Simulation summary

We ran SG4 on FrRbAg2TeSe in C2/m and found that its volume is 32.8 Å³ per atom.